Compound	Method	Remark	Thermodynamic energy threshold E$_{thr}$ at 0 K [eV]
dissociative electron attachment to gas-phase WHCl$_3$ yielding H⁻ and WCl$_3$	B2GP-PLYP-D3(BJ)//ωB97X-D3(BJ)	not checked against measurements	2.29